Simulation summary

Task: estimate the r²SCAN result for an O atom (bonded to 2 Ga and 1 Zn; 1.91 Å from the defect) at an O vacancy (charge +2; the missing O was bonded to 1 In, 1 Ga and 2 Zn; nearest metals In at 2.4 Å, Zn at 2.4 Å, Ga at 2.6 Å, Zn at 3.0 Å and Zn at 3.2 Å) in a-InGaZnO₄ cooled at a rate of 270 × 10¹² K/s (remark: such values missed their lab check; a learned potential made the glass).
Answer: quadrupole coupling C_Q of ¹⁷O 4.14 MHz and field-gradient asymmetry η 0.20